Simulation summary

Task: estimate the harmonic transition-state theory on optB88-vdW//rev-vdW-DF2 result for the reaction CH2CH* → C2H2* + H* on Ru(10-15) (remark: the same calculation in rev-vdW-DF2 missed its lab check on barriers).
Answer: log10(k_f/s⁻¹) at 200 °C 10.3, log10(k_f/s⁻¹) at 300 °C 10.8, log10(k_f/s⁻¹) at 400 °C 11.1 and 300 °C reverse rate constant per site at unit coverages, log10(k/s⁻¹) 4.6